Computed values

the reaction Rh(C2H5)(CO)2* + H* → Rh(CO)2* + C2H6* on Rh(111)
functional: rev-vdW-DF2
remark: this method puts whole depositions too far uphill
surface reaction energy ΔE, each adsorbate in its own cell: 0.14 eV

clean (0001) surface of ruthenium, reaction Hf(NMe2)4 → C8H23HfN4* + H* (by C-H scission; Hf(NMe2)4 = tetrakis(dimethylamido)hafnium) at a full inhibitor layer of trimethoxy(propyl)silane (bound by Si(nPr)(OMe)3 → SiC6H15O3* + ½ H2; 1.9 per nm²), less one molecule per cell,, 1.57 nm² cell
functional: r2SCAN+rVV10
remark: not checked against measurements
reaction energy with the products still adsorbed, referenced to the separated reactants: -2.55 eV

the reaction AlH2(N(CH3)3)* → AlH2* + N(CH3)3* on Mo(110)
functional: rev-vdW-DF2
remark: this method puts whole depositions too far uphill
surface reaction energy ΔE, each adsorbate in its own cell: 0.47 eV

the reaction cyclo[CCCH2CH2CCHCH2CH]* → cyclo[CCCH2CHCCHCH2CH]* + H* on Ir(111)
functional: rev-vdW-DF2
remark: not checked against measurements
surface reaction energy ΔE, each adsorbate in its own cell: 0.06 eV

H-covered Si0.75Ge0.25(001)-2×1, reaction H* + H* → H2(g) (recombinative desorption) at the two atoms of one dimer (Si-H and Si-H), 2.41 nm² cell
functional: HSE06-D3(BJ)//r2SCAN+rVV10
remark: not checked against measurements; one random arrangement of the alloy
ΔE_rxn (separated products): 2.15 eV
ΔE_rxn (adsorbed products, before desorption): 2.08 eV
energy of desorption of the gaseous product: 0.08 eV

CHCHCHC* dissociation into C2H2* and CHC* on the Al/Rh-terminated RhAl(110) surface
functional: rev-vdW-DF2
remark: not checked against measurements
surface reaction energy ΔE, each adsorbate in its own cell: -0.07 eV

OH-terminated α-cristobalite SiO2(101), 4.9 single SiOH/nm², reaction O-SiMe3* + OH → O-SiMe2(CH2)* + H2O (hydrogen abstraction by a radical; following O-H* + SiMe3(NMe2) → O-SiMe3* + HNMe2; the grafted Si is bonded to one O of the surface), 1.63 nm² cell
functional: RPBE//r2SCAN+rVV10
remark: not checked against measurements
energy of reaction between isolated reactants and isolated products: -0.82 eV
reaction energy ΔE, separated reactants → adsorbed products (before desorption): -0.82 eV
energy of desorption of the gaseous product: 0.00 eV

the reaction Mo((CH3)3CNH2)(NH)* → Mo(NH)* + (CH3)3CNH2* on Mo/N-terminated β-Mo2N(001)
functional: r2SCAN+rVV10//rev-vdW-DF2
remark: this method puts whole depositions too far uphill; the program warned about an electronic state
surface reaction energy ΔE, each adsorbate in its own cell: 0.25 eV

Si(100)-(2×1), with one H on each dimer atom, reaction Si-H* + HfCp2Cl2 → Si-Cl* + HfH(C5H5)2Cl (HfCp2Cl2 = dichlorobis(cyclopentadienyl)hafnium), 1.18 nm² cell
functional: HSE06-D3(BJ)//r2SCAN+rVV10
remark: not checked against measurements
reaction energy with the products still adsorbed, referenced to the separated reactants: 0.10 eV
ΔE, separated reactants → separated products: 0.72 eV
energy required to desorb the gaseous product: 0.62 eV

the reaction SiFI3* → SiFI2* + I* on Ru/Si-terminated CsCl-type RuSi(110)
functional: optB88-vdW//rev-vdW-DF2
remark: not checked against measurements
surface reaction energy ΔE, each adsorbate in its own cell: -1.94 eV

the reaction CHC* → CH* + C* on Al/Ir-terminated IrAl(110)
functional: optB88-vdW//rev-vdW-DF2
remark: not checked against measurements
surface reaction energy ΔE, each adsorbate in its own cell: 1.03 eV

CHNH* dissociation into CH* and NH* on W(110)
functional: RPBE//rev-vdW-DF2
remark: not checked against measurements
surface reaction energy ΔE, each adsorbate in its own cell: -1.37 eV

*CHCCHCC → *CCCHCC + *H on the Al/Ni-terminated NiAl(110) facet
functional: rev-vdW-DF2
remark: not checked against measurements
surface reaction energy ΔE, each adsorbate in its own cell: 0.24 eV

clean (100) surface of TiN, reaction RuO4 → RuO3* + O* (dissociative adsorption), 1.16 nm² cell
functional: r2SCAN+rVV10
remark: not checked against measurements
energy change from the separated reactants to the product, at the best site located: -7.96 eV

reaction Al(N(CH3)2)(Cp)* → Al(N(CH3)2)* + (Cp)* on Al-terminated θ-CuAl2(001)
functional: RPBE//rev-vdW-DF2
remark: this method puts whole depositions too far uphill
surface reaction energy ΔE, each adsorbate in its own cell: 0.21 eV

bare Cu(111), reaction Ta(NMe2)5 → C10H29N5Ta* + H* (by C-H scission; Ta(NMe2)5 = pentakis(dimethylamido)tantalum) at a full inhibitor layer of acetylacetone (enol) (bound by Hacac → C5H7O2* + ½ H2; 2.7 per nm²), 1.48 nm² cell
functional: rev-vdW-DF2//r2SCAN+rVV10
remark: not checked against measurements; a product has no bond to the surface, and might desorb; the inhibitors move aside, over an unknown barrier
reaction energy with the products still adsorbed, referenced to the separated reactants: 0.24 eV

a-Al2O3 slab with 7.2 surface OH per nm², reaction O-H* + GaCl3 → O-GaCl2* + HCl at a full inhibitor layer of (dimethylamino)trimethylsilane (bound by SiMe3(NMe2) + H* → SiC3H9* + C2H7N; 2.7 per nm²), less one molecule per cell,, 1.11 nm² cell
functional: r2SCAN+rVV10
remark: not checked against measurements; one patch of a glass that a learned potential made; the slab has a lower form
ΔE, separated reactants → separated products: -1.25 eV

a-HfO2 slab with 6.7 surface OH per nm², reaction OH* + PhSH → SPh* + H2O (PhSH = benzenethiol), 1.19 nm² cell
functional: r2SCAN+rVV10
remark: not checked against measurements; one patch of a glass that a learned potential made
reaction energy with the products still adsorbed, referenced to the separated reactants: -1.02 eV
ΔE, separated reactants → separated products: 0.80 eV
reaction energy from the separated reactants to the separated products, with the surface annealed: 0.54 eV
energy required to desorb the gaseous product: 1.83 eV

reaction Ni(tmeda)Cl* → Ni(tmeda)* + Cl* on Ni/Si-terminated NiSi(111), tmeda: tetramethylethylenediamine
functional: RPBE//rev-vdW-DF2
remark: this method puts whole depositions too far uphill
surface reaction energy ΔE, each adsorbate in its own cell: -0.87 eV